Simulation summary

titanium vanadium tungsten oxide (TiV2WO10) (Pmn21, no. 31) by HSE06 -> calculated band-gap energy 2.6 eV
ordered Hf0.5Ti0.5Si (P21/m, no. 11) by PW91 -> calculated band-gap energy 0.0 eV
cesium lithium gallium chloride (Cs2LiGaCl6) (R-3m, no. 166) by LDA -> calculated band-gap energy 2.9 eV
cubic perovskite barium zirconate by SCAN -> calculated band-gap energy 3.7 eV [expt.: band gap = 5.3 eV (cubic perovskite)]
alpha-quartz SiO2 (P3221), (0001) surface, 14.7 Å film by PBE -> calculated band-gap energy 3.7 eV [expt.: bulk SiO2 (quartz, P3121): band gap = 9.0 eV (approximate)]
ordered Sn0.25Si0.25Ge0.5(11-20) surface (P3m1, no. 156), 4.1 Å thick hydrogen-passivated film by r2SCAN -> calculated band-gap energy 2.9 eV
tantalum titanium carbide (TaTiC2) (P4/mmm, no. 123), (110) facet, 10.9 Å slab by PBE -> calculated band-gap energy 0.0 eV
ordered Mg0.75Zn0.25Se(11-20) surface (R-3m, no. 166), 3.8 Å slab by PBEsol -> calculated band-gap energy 2.8 eV
half-Heusler YAuSn (F-43m), (110) surface, 4.7 Å film by HSE06 -> calculated band-gap energy 0.7 eV
ordered Cd0.75Hg0.25Te (Cm, no. 8) by LAK -> calculated band-gap energy 0.8 eV [expt.: Cd0.75Hg0.25Te (alloy, F-43m): optical gap = 1.15 eV (film, electrodeposited as x = 0.72, annealed at 300 C with Hg loss, optical absorption)]
Zr5AlSn3 (P63/mcm) by r2SCAN -> calculated band-gap energy 0.0 eV
monoclinic gallium(III) oxide(100) surface, 6.0 Å slab by HSE06@PBE -> calculated band-gap energy 4.0 eV [expt.: bulk Ga2O3 (β, C2/m): optical gap = 4.7 eV (single crystal, (100) face, UV transmission)]